First-principles data

When C8H6N2O2Se4 (space group P-1) is calculated with r²SCAN+D3(BJ), the formation energy from the elements is -0.10 eV atom⁻¹. We ran PBEsol on NbPd (space group P4/mmm) (remark: doubtful: the cell isn't fully relaxed) and found that its reflectivity R(λ = 589 nm) is 46.01 %, its n(589 nm) is 3.003, its optical extinction coefficient at a wavelength of 589 nm is 2.495, its n(193 nm) is 2.304 and its optical extinction coefficient at a wavelength of 193 nm is 2.116. We ran PBEsol+DMFT on Ba2RhZnSe6 (space group Fm-3m) and found that its maximum dynamically screened moment of a d shell in the paramagnetic state is 0.241 μB, its maximum equal-time d-shell moment is 1.220 μB and its quasiparticle mass enhancement is 1.074. We ran HSE06 on W2Ru (space group I4/mmm) and found that its theoretical band gap Eg is 0.00 eV. When Ti3W3CN5 (space group P3m1) is calculated with LDA, the V/N is 9.6 Å³/atom. When TiWS3Se (space group R3m) is calculated with r²SCAN (remark: doubtful: it includes the strain energy of another functional's geometry), the formation energy from the elements is -1.05 eV atom⁻¹. We ran PET-MAD-S 1.6 (machine-learned potential) on SrScF5 (space group Immm) (remark: without LO-TO splitting) and found that its highest-frequency Γ mode without LO–TO splitting is 541 cm^-1. When Cd2Al2SiGeO8F2 (space group C2) is calculated with HSE06, the theoretical band gap Eg is 4.45 eV.